When V2Pd9In [P4/mmm] is calculated with DFT-r2SCAN, the average partial charge on vanadium by Bader partitioning is 1.29 e, the average partial charge on palladium by Bader partitioning is -0.38 e and the average partial charge on indium by Bader partitioning is 0.82 e.

We ran r²SCAN+rVV10 on TaMo2Se6 [C2/m] and found that its average partial charge on tantalum by Bader partitioning is 1.85 e, its average partial charge on molybdenum by Bader partitioning is 1.05 e and its average partial charge on selenium by Bader partitioning is -0.66 e.